## free-standing TiO2 in the rutile structure (P42/mnm, (110) slab, thickness = 6 cation layers), unpassivated slab, 2×1 in-plane supercell, 1 Ge in place of Ti per 38 Å², dopants mid-slab
r2SCAN on r2SCAN+rVV10 geometries results
remark: not checked against measurements
solution energy (taking up rutile GeO2 and giving off rutile TiO2): 0.299 eV per Ge
magnitude of the doping-induced change in the vacuum-level step: 0.02 eV

## freestanding (001)-oriented monoclinic Hf0.5Zr0.5O2 (P21/c) thin film with a thickness of 6 cation layers, Hf and Zr in alternate planes, 2×1 cell, bare, doped with 1 Ge for Hf per 53 Å² cell, dopants in the outermost cation layer at the face with the lower vacuum level before doping
r2SCAN+rVV10 results
remark: not checked against measurements; includes a lasting rearrangement of the host
reaction energy for Ge doping that consumes rutile GeO2 and yields monoclinic HfO2: -0.385 eV per Ge
doping-induced shift in the vacuum-level offset (high-E_vac side minus low-E_vac side, as assigned before doping): -0.68 eV